Computed values

Formula & Space group & System & Functional & Mean distance to the closest neighbouring atom [Å] & Film thickness (nucleus to nucleus) [Å] & Shortest nearest-neighbor distance [Å] \\
\hline
AuBiAs & P2₁3, cubic & (001)-oriented surface, film thickness 9.8 Å & r²SCAN & 2.631 & 8.150 & 2.537 \\